Simulation summary

Ni$_{10}$Mg$_{13}$O$_{24}$ (P-1, triclinic), temperature: 300
functional: Boltzmann equation in r²SCAN+U
average frequency-normalised phonon broadening at 300 K at the r2SCAN+U level: 1.2 %
wave-like tunneling fraction of the lattice thermal conductivity at 300 K from the Boltzmann transport equation with r2SCAN+U: 5.71 %

Ni$_4$VO$_8$PF$_2$ (P2$_1$/c, monoclinic), temperature: 300
functional: Boltzmann equation in r²SCAN+U
average frequency-normalised phonon broadening at 300 K at the r2SCAN+U level: 2.3 %
fraction of the lattice thermal conductivity from wave-like tunneling at 300 K in r2SCAN with a Hubbard U correction: 25 %